formula	functional	remark	result
amorphous Sn<sub>0.57</sub>Al<sub>0.35</sub>Zn<sub>0.08</sub>O<sub>1.745</sub>	r²SCAN+rVV10	a learned potential made the glass; this method failed its lab check; its conductivities tend to be low	Allen-Feldman thermal conductivity at 100 K 0.419 W/m-K; Allen-Feldman thermal conductivity at 150 K 0.589 W/m-K; Allen-Feldman thermal conductivity at 200 K 0.715 W/m-K; Allen-Feldman thermal conductivity at 250 K 0.806 W/m-K; Allen-Feldman thermal conductivity at 400 K 0.956 W/m-K; Allen-Feldman thermal conductivity at 500 K 1.00 W/m-K
amorphous Si<sub>0.54</sub>Mg<sub>0.29</sub>La<sub>0.11</sub>K<sub>0.06</sub>O<sub>1.565</sub>	r²SCAN+rVV10	a learned potential made the glass; this method failed its lab check; its conductivities tend to be low	Allen-Feldman thermal conductivity at 600 K 0.936 W/m-K
amorphous Y<sub>0.29</sub>Hf<sub>0.28</sub>Al<sub>0.25</sub>La<sub>0.18</sub>O<sub>1.64</sub>	r²SCAN+rVV10	a learned potential made the glass; this method failed its lab check; its conductivities tend to be low	Allen-Feldman thermal conductivity at 600 K 0.917 W/m-K
amorphous Hf<sub>0.83</sub>Ti<sub>0.09</sub>Ta<sub>0.08</sub>O<sub>2.04</sub>	r²SCAN+rVV10	a learned potential made the glass; this method failed its lab check; its conductivities tend to be low	Allen-Feldman thermal conductivity at 600 K 1.00 W/m-K
amorphous Nb<sub>0.61</sub>Zr<sub>0.39</sub>O<sub>2.305</sub>	r²SCAN+rVV10	a learned potential made the glass; this method failed its lab check; its conductivities tend to be low	Allen-Feldman thermal conductivity at 100 K 0.436 W/m-K; Allen-Feldman thermal conductivity at 150 K 0.608 W/m-K; Allen-Feldman thermal conductivity at 200 K 0.730 W/m-K; Allen-Feldman thermal conductivity at 250 K 0.817 W/m-K; Allen-Feldman thermal conductivity at 400 K 0.960 W/m-K; Allen-Feldman thermal conductivity at 500 K 1.01 W/m-K
amorphous Ge<sub>0.15</sub>Sb<sub>0.12</sub>Te<sub>0.26</sub>Se<sub>0.47</sub>	r²SCAN+rVV10	a learned potential made the glass; this method failed its lab check; its conductivities tend to be low	Allen-Feldman thermal conductivity at 600 K 0.135 W/m-K
amorphous Al<sub>0.5</sub>Hf<sub>0.29</sub>Sc<sub>0.21</sub>O<sub>1.645</sub>	r²SCAN+rVV10	a learned potential made the glass; this method failed its lab check; its conductivities tend to be low	Allen-Feldman thermal conductivity at 100 K 0.421 W/m-K; Allen-Feldman thermal conductivity at 150 K 0.640 W/m-K; Allen-Feldman thermal conductivity at 200 K 0.811 W/m-K; Allen-Feldman thermal conductivity at 250 K 0.938 W/m-K; Allen-Feldman thermal conductivity at 400 K 1.15 W/m-K; Allen-Feldman thermal conductivity at 500 K 1.21 W/m-K
amorphous Zr<sub>0.57</sub>Ti<sub>0.22</sub>Y<sub>0.21</sub>O<sub>1.895</sub>	r²SCAN+rVV10	a learned potential made the glass; this method failed its lab check; its conductivities tend to be low	Allen-Feldman thermal conductivity at 600 K 1.21 W/m-K
amorphous Ga66In34 oxide	r²SCAN+rVV10	a learned potential made the glass; this method failed its lab check; its conductivities tend to be low	Allen-Feldman thermal conductivity at 600 K 0.940 W/m-K
amorphous Si<sub>0.83</sub>Zn<sub>0.17</sub>O<sub>1.83</sub>	r²SCAN+rVV10	a learned potential made the glass; the cells have voids; this method failed its lab check; its conductivities tend to be low	Allen-Feldman thermal conductivity at 600 K 0.981 W/m-K
amorphous HfAlO<sub>x</sub>N<sub>y</sub> (Hf:Al = 57:43, O:N = 78:22)	r²SCAN+rVV10	a learned potential made the glass; this method failed its lab check; its conductivities tend to be low	Allen-Feldman thermal conductivity at 600 K 1.03 W/m-K
amorphous B52N21H17Si10 at 1.729 g/cm³	r²SCAN+rVV10	a learned potential made the glass; this method failed its lab check; its conductivities tend to be low	Allen-Feldman thermal conductivity at 600 K 0.973 W/m-K
amorphous Si<sub>0.45</sub>Al<sub>0.23</sub>Zn<sub>0.21</sub>Ba<sub>0.11</sub>O<sub>1.565</sub>	r²SCAN+rVV10	a learned potential made the glass; this method failed its lab check; its conductivities tend to be low	Allen-Feldman thermal conductivity at 100 K 0.374 W/m-K; Allen-Feldman thermal conductivity at 150 K 0.502 W/m-K; Allen-Feldman thermal conductivity at 200 K 0.590 W/m-K; Allen-Feldman thermal conductivity at 250 K 0.653 W/m-K; Allen-Feldman thermal conductivity at 400 K 0.765 W/m-K; Allen-Feldman thermal conductivity at 500 K 0.804 W/m-K
amorphous Ge<sub>0.15</sub>Sb<sub>0.2</sub>Se<sub>0.65</sub>	r²SCAN+rVV10	a learned potential made the glass; this method failed its lab check; its conductivities tend to be low	Allen-Feldman thermal conductivity at 100 K 0.132 W/m-K; Allen-Feldman thermal conductivity at 150 K 0.140 W/m-K; Allen-Feldman thermal conductivity at 200 K 0.143 W/m-K; Allen-Feldman thermal conductivity at 250 K 0.145 W/m-K; Allen-Feldman thermal conductivity at 400 K 0.147 W/m-K; Allen-Feldman thermal conductivity at 500 K 0.148 W/m-K
amorphous Ga<sub>0.2</sub>Si<sub>0.34</sub>Te<sub>0.3</sub>Se<sub>0.16</sub>	r²SCAN+rVV10	a learned potential made the glass; this method failed its lab check; its conductivities tend to be low	Allen-Feldman thermal conductivity at 600 K 0.171 W/m-K
amorphous Al<sub>0.41</sub>Hf<sub>0.34</sub>Si<sub>0.25</sub>O<sub>1.795</sub>	r²SCAN+rVV10	a learned potential made the glass; this method failed its lab check; its conductivities tend to be low	Allen-Feldman thermal conductivity at 100 K 0.351 W/m-K; Allen-Feldman thermal conductivity at 150 K 0.509 W/m-K; Allen-Feldman thermal conductivity at 200 K 0.631 W/m-K; Allen-Feldman thermal conductivity at 250 K 0.723 W/m-K; Allen-Feldman thermal conductivity at 400 K 0.883 W/m-K; Allen-Feldman thermal conductivity at 500 K 0.937 W/m-K
amorphous Ti<sub>0.61</sub>Zr<sub>0.39</sub>O<sub>2</sub>	r²SCAN+rVV10	a learned potential made the glass; this method failed its lab check; its conductivities tend to be low	Allen-Feldman thermal conductivity at 100 K 0.505 W/m-K; Allen-Feldman thermal conductivity at 150 K 0.741 W/m-K; Allen-Feldman thermal conductivity at 200 K 0.913 W/m-K; Allen-Feldman thermal conductivity at 250 K 1.04 W/m-K; Allen-Feldman thermal conductivity at 400 K 1.23 W/m-K; Allen-Feldman thermal conductivity at 500 K 1.30 W/m-K
amorphous Mg39Al35Si26 oxide	r²SCAN+rVV10	a learned potential made the glass; this method failed its lab check; its conductivities tend to be low	Allen-Feldman thermal conductivity at 600 K 1.51 W/m-K
amorphous Ge<sub>0.22</sub>Si<sub>0.44</sub>S<sub>0.34</sub>	r²SCAN+rVV10	a learned potential made the glass; this method failed its lab check; its conductivities tend to be low	Allen-Feldman thermal conductivity at 100 K 0.257 W/m-K; Allen-Feldman thermal conductivity at 150 K 0.301 W/m-K; Allen-Feldman thermal conductivity at 200 K 0.323 W/m-K; Allen-Feldman thermal conductivity at 250 K 0.336 W/m-K; Allen-Feldman thermal conductivity at 400 K 0.352 W/m-K; Allen-Feldman thermal conductivity at 500 K 0.356 W/m-K
amorphous N-Si-H (46 at.% Si and 8 at.% H, balance N, 2.984 g/cc)	r²SCAN+rVV10	a learned potential made the glass; this method failed its lab check; its conductivities tend to be low	Allen-Feldman thermal conductivity at 100 K 0.480 W/m-K; Allen-Feldman thermal conductivity at 150 K 0.765 W/m-K; Allen-Feldman thermal conductivity at 200 K 0.980 W/m-K; Allen-Feldman thermal conductivity at 250 K 1.14 W/m-K; Allen-Feldman thermal conductivity at 400 K 1.41 W/m-K; Allen-Feldman thermal conductivity at 500 K 1.50 W/m-K
amorphous Ge<sub>0.4</sub>Sb<sub>0.14</sub>Te<sub>0.46</sub>	r²SCAN+rVV10	a learned potential made the glass; this method failed its lab check; its conductivities tend to be low	Allen-Feldman thermal conductivity at 600 K 0.167 W/m-K
amorphous Al<sub>0.72</sub>Si<sub>0.18</sub>Ca<sub>0.1</sub>O<sub>1.54</sub>	r²SCAN+rVV10	a learned potential made the glass; this method failed its lab check; its conductivities tend to be low	Allen-Feldman thermal conductivity at 100 K 0.511 W/m-K; Allen-Feldman thermal conductivity at 150 K 0.779 W/m-K; Allen-Feldman thermal conductivity at 200 K 0.979 W/m-K; Allen-Feldman thermal conductivity at 250 K 1.13 W/m-K; Allen-Feldman thermal conductivity at 400 K 1.37 W/m-K; Allen-Feldman thermal conductivity at 500 K 1.45 W/m-K
amorphous Si58Ge30Zr12 oxide	r²SCAN+rVV10	a learned potential made the glass; the cells have voids; this method failed its lab check; its conductivities tend to be low	Allen-Feldman thermal conductivity at 100 K 0.395 W/m-K; Allen-Feldman thermal conductivity at 150 K 0.512 W/m-K; Allen-Feldman thermal conductivity at 200 K 0.587 W/m-K; Allen-Feldman thermal conductivity at 250 K 0.639 W/m-K; Allen-Feldman thermal conductivity at 400 K 0.732 W/m-K; Allen-Feldman thermal conductivity at 500 K 0.767 W/m-K
amorphous Sn69In22Ga9 oxide	r²SCAN+rVV10	a learned potential made the glass; this method failed its lab check; its conductivities tend to be low	Allen-Feldman thermal conductivity at 600 K 0.954 W/m-K
amorphous Si50Ba25P25 oxide	r²SCAN+rVV10	a learned potential made the glass; this method failed its lab check; its conductivities tend to be low	Allen-Feldman thermal conductivity at 600 K 0.602 W/m-K
amorphous Ta<sub>0.51</sub>Al<sub>0.31</sub>Zr<sub>0.18</sub>O<sub>2.1</sub>	r²SCAN+rVV10	a learned potential made the glass; this method failed its lab check; its conductivities tend to be low	Allen-Feldman thermal conductivity at 100 K 0.361 W/m-K; Allen-Feldman thermal conductivity at 150 K 0.506 W/m-K; Allen-Feldman thermal conductivity at 200 K 0.615 W/m-K; Allen-Feldman thermal conductivity at 250 K 0.696 W/m-K; Allen-Feldman thermal conductivity at 400 K 0.838 W/m-K; Allen-Feldman thermal conductivity at 500 K 0.885 W/m-K
amorphous HfLaO<sub>x</sub>N<sub>y</sub> (Hf:La = 93:7, O:N = 65:35)	r²SCAN+rVV10	a learned potential made the glass; this method failed its lab check; its conductivities tend to be low	Allen-Feldman thermal conductivity at 600 K 0.956 W/m-K
amorphous HfAlO<sub>x</sub>N<sub>y</sub> (Hf:Al = 95:5, O:N = 50:50)	r²SCAN+rVV10	a learned potential made the glass; this method failed its lab check; its conductivities tend to be low	Allen-Feldman thermal conductivity at 600 K 0.953 W/m-K
amorphous Si92B8 oxynitride with 92% N	r²SCAN+rVV10	a learned potential made the glass; this method failed its lab check; its conductivities tend to be low	Allen-Feldman thermal conductivity at 100 K 0.500 W/m-K; Allen-Feldman thermal conductivity at 150 K 0.827 W/m-K; Allen-Feldman thermal conductivity at 200 K 1.08 W/m-K; Allen-Feldman thermal conductivity at 250 K 1.28 W/m-K; Allen-Feldman thermal conductivity at 400 K 1.63 W/m-K; Allen-Feldman thermal conductivity at 500 K 1.75 W/m-K
amorphous ZTO (Sn:Zn = 63:37)	r²SCAN+rVV10	a learned potential made the glass; this method failed its lab check; its conductivities tend to be low	Allen-Feldman thermal conductivity at 100 K 0.442 W/m-K; Allen-Feldman thermal conductivity at 150 K 0.586 W/m-K; Allen-Feldman thermal conductivity at 200 K 0.686 W/m-K; Allen-Feldman thermal conductivity at 250 K 0.756 W/m-K; Allen-Feldman thermal conductivity at 400 K 0.864 W/m-K; Allen-Feldman thermal conductivity at 500 K 0.896 W/m-K
amorphous Al<sub>0.7</sub>Hf<sub>0.23</sub>Nb<sub>0.07</sub>O<sub>1.685</sub>	r²SCAN+rVV10	a learned potential made the glass; this method failed its lab check; its conductivities tend to be low	Allen-Feldman thermal conductivity at 100 K 0.414 W/m-K; Allen-Feldman thermal conductivity at 150 K 0.650 W/m-K; Allen-Feldman thermal conductivity at 200 K 0.839 W/m-K; Allen-Feldman thermal conductivity at 250 K 0.982 W/m-K; Allen-Feldman thermal conductivity at 400 K 1.23 W/m-K; Allen-Feldman thermal conductivity at 500 K 1.31 W/m-K
amorphous HfO<sub>x</sub>N<sub>y</sub> (O:N = 65:35)	r²SCAN+rVV10	a learned potential made the glass; this method failed its lab check; its conductivities tend to be low	Allen-Feldman thermal conductivity at 600 K 0.974 W/m-K